Calculated properties

| Formula | Symmetry | System | Method | Remark | Result |
|---|---|---|---|---|---|
| hydroxylated w-ZnO(10-10), 3.0 OH_t + 3.0 OH_b + 3.0 H2O per nm² | - | surface O atom (bonded to H, and to Mo of the adsorbate; donating an H bond to O; 2.3 Å above the adsorbate-free surface's top heavy atom) beside reacted MoO2Cl2 (split into ClHMoO3 (with OH from the slab, with no bond to the surface) and Cl (on Zn)), at a coverage of 0.75/nm² | HSE06 ΔSCF on r²SCAN+rVV10 geometries | its lab check passed, but had no case like this; other products may be lower; less sure, as electrons probably drifted into a level that the hole pulls down | O 1s binding energy (referenced to the vacuum level of the adsorbate-free surface, calibrated to one measured line) 536.81 eV; O 1s core-level shift with respect to the substrate line 1.86 eV |
| Al3Ru2 | I4/mmm | Ca diffusion by exchange with a vacancy, on the Al sublattice, in a pair with one Al vacancy | PBEsol on r²SCAN geometries | not checked against measurements | solute–vacancy binding energy (positive = attractive) 0.62 eV |
| Mo3Si | Pm-3n | Sb_i center | PBEsol on r²SCAN geometries | not checked against measurements; it pushes an atom of Si off its site | Sb defect formation energy (reference: elemental bulk Sb) 7.59 eV |
| OH-terminated amorphous Ta2O5 (4.7 OH nm⁻²) | - | etch step HF(g) → F (on 1 Ta) + H (on 1 OH) (HF splitting its H-F bond, starting over Ta and O), 1.27 nm² surface cell | RPBE//r²SCAN+rVV10 | not checked against measurements; one patch of a glass that a learned potential made; the surface is metastable, as it has a lower form | reactant adsorption energy (negative if bound) -0.70 eV; ΔE (separated reactants → product) -0.16 eV; energy change for the same dissociation from isolated reactants to the lowest-energy product found, in any bonding arrangement -0.86 eV |
| Hf at the Cu/α-Al2O3 coincidence phase boundary, (111) plane of Cu against the Al-terminated (0001) plane of α-Al2O3 | - | substitutional at the most loosely packed Cu site, 0.72 nm² per solute, 13:4 supercell matching, rotation 13.9°, in-plane strain in Al2O3 of -4.2% and -4.2% | DFT-r2SCAN | not checked against measurements; an idealized interface, with no sites tried inside the Al2O3; the cell's two interfaces act on each other across the thin layer; the solute relaxes over 1 Å off that site | segregation energy relative to a substitutional site in bulk Cu (negative = favorable segregation) -2.18 eV |
| amorphous 1:4:1 indium-gallium-zinc oxide | - | O atom (bonded to 1 In and 2 Ga; to 1 In and 3 Ga without the defect; 2.12 Å from the defect) at an O vacancy holding one H (charge +1; as H on metal; the missing O was bonded to 1 In, 1 Ga and 2 Zn; nearest metals Zn at 1.9 Å, Zn at 1.9 Å, In at 2.2 Å, Ga at 2.5 Å and Ga at 3.6 Å) | DFT-r2SCAN | not checked against measurements; a learned potential made the glass; without the cell's charged background, about 0.2 eV higher per unit of positive charge; with the core hole its sign may differ | initial-state O 1s core-level binding energy shift relative to the O average in the defect-free film -0.01 eV; initial-state contribution to the O 1s binding energy shift, referenced to the same atom with no defect present 0.07 eV |
| θ-CuAl2(101) (Al/Cu termination) with a P(CH3)3 adlayer | - | surface cell area 1.41 nm² | optB88-vdW//rev-vdW-DF2 | not checked against measurements | E_ads per adsorbate at 0.7 nm⁻² (average, negative = bound) -1.14 eV; E_ads per adsorbate at 1.4 nm⁻² (average, negative = bound) -1.11 eV; E_ads per adsorbate at 2.1 nm⁻² (average, negative = bound) -1.07 eV; E_ads per adsorbate at 2.8 nm⁻² (average, negative = bound) -0.98 eV |
| bare Co(0001) | - | surface Co atom (bonded to 9 Co, and to C and 2 Co of the adsorbate; 0.1 Å above the adsorbate-free surface's top heavy atom) beside the adsorbed product of the step CCTBA → CO* + C11H10Co2O5* (CCTBA dissociates at its Co-C bond), coverage 1.19 per nm² | r²SCAN on r²SCAN+rVV10 geometries | the product may have lower forms | Bader charge on Co in the ground state 0.09 e; Bader charge on Co in the core-hole state, including the charge of the hole -0.01 e; local spin moment m_s(Co) in the ground state 1.71 Bohr magnetons; spin magnetic moment localised on the cobalt site with the core-level vacancy present 0.39 Bohr magnetons |
| NbB2 | P6/mmm | Ni_i center | optB86b-vdW on r²SCAN geometries | not checked against measurements; it pushes an atom of B off its site | Ni defect formation energy (reference: elemental bulk Ni) 4.54 eV |
| gaseous InCl2(NH3) | - | name: amminedichloroindium | G0W0@ωB97X-D3(BJ)//ωB97X-D3(BJ) | not checked against measurements | electron binding energy of occupied level 7, numbered downward from the highest with degenerate levels taken together 12.3 eV; electron binding energy of occupied level 8, numbered downward from the highest with degenerate levels taken together 12.7 eV; electron binding energy of occupied level 9, numbered downward from the highest with degenerate levels taken together 14.7 eV; electron binding energy of occupied level 10, numbered downward from the highest with degenerate levels taken together 15.0 eV; electron binding energy of occupied level 11, numbered downward from the highest with degenerate levels taken together 18.6 eV; electron binding energy of occupied level 12, numbered downward from the highest with degenerate levels taken together 23.4 eV |
| the reaction CH3CNCH(CH2)CH2* → CH2CH(CH2)N* + CH3C* on Al-terminated NiAl(100) | - | - | RPBE//rev-vdW-DF2 | not checked against measurements | Δ_rE for separately adsorbed species -0.76 eV |
| silicon (111) surface, fully fluorine-terminated with one F per top Si atom, after adsorbing 6.9 F per nm² | - | 1.15 nm² surface cell | r²SCAN+rVV10 | a rebuilt layer, which a real surface needn't reach; from a provisional projection | average F–Si ICOHP of added F bonded to 1 Si -8.33 eV; ⟨ICOBI⟩(F–Si), added F, CN_Si = 1 0.65 |
| bare Pt(111) substrate | - | ordered monolayer of the amine C4H11N (R-NH2 → RNH2*, R = butyl), 4.28 molecules per square nanometre, with 2 in the computational cell | optB88-vdW on rev-vdW-DF2 geometries | this kind of calculation missed its lab check; such changes were mostly too negative; noisy by about 0.05 eV | coating-induced work function change -3.41 eV |
| reaction Mo(N(CH3)2)4* → Mo(CH3NCH2)(N(CH3)2)3* + H* on Si-terminated tetragonal MoSi2(112) precovered with 6.1 Cl per nm² | - | surface cell area 1.65 nm² | RPBE//rev-vdW-DF2 | the surface itself rearranges; the layer rearranges into a higher form than its reference, and a lower one may exist; the search may have missed a lower arrangement of the layer; may include a further rebuilding of the surface; it binds differently on the clean surface | coverage-induced shift of the transition-state energy from its clean-surface value, both relative to the gas phase 3.08 eV |
| polar o-HfO2 with 6.25% of the cations replaced by Ca and 3.12% of the O sites left vacant as compensation | - | film constrained in plane to the (111) net of the polar phase, biaxially strained by 0%, own lowest-energy orientation, alloy modeled by one Hf30Ca2O62 SQS | r²SCAN+rVV10 | not checked against measurements | relative energy with respect to the ferroelectric Pca2_1 film 0.0 meV per formula unit |
| reaction Rh(cod)(Cp)* → Rh(cod)* + (Cp)* on Rh(211) precovered with 7.3 CO per nm² | - | 1.78 nm² cell, cod: 1,5-cyclooctadiene | harmonic transition-state theory on RPBE//rev-vdW-DF2 | may be too fast, as any rise to the separated fragments isn't counted | log10 γ (reaction probability per gas-phase collision with the surface, no blocking by the layer, 300 °C) -29.8 |